[HSE06@PBE] carobbiite (potassium fluoride), (001) slab, 16.3 Å thick film: computed energy gap = 7.1 eV [experiment: bulk KF (rocksalt, Fm-3m): band gap 10.7 eV]
[GGA-PBEsol] trigonal Mo2Co2NiSi4(11-20) surface (space group P3m1, #156), 7.5 Å thick film: computed energy gap = 0.0 eV
[GGA-PBE] monoclinic W2Cr5(110) surface (space group C2/m, #12), 12.0 Å thick film (remark: doubtful): computed energy gap = 0.0 eV
[HSE06@PBE] orthorhombic hafnium germanate (space group Fmmm, #69): computed energy gap = 5.7 eV
[PBE+D3] monoclinic Bi5SbSeTe8 (space group Cm, #8), ultrathin sheet, 1 ML: computed energy gap = 0.9 eV
[PBE+D3(BJ)] MgNSe3 (space group R-3): computed energy gap = 0.0 eV
[GGA-PBE] rhombohedral LiGeSi(11-20) surface (space group R3m, #160), 5.8 Å thick film: computed energy gap = 0.0 eV
[BLYP+D3(BJ)] orthorhombic Ga3As2Sb(010) surface (space group Imm2, #44), 6.2 Å thick film: computed energy gap = 0.0 eV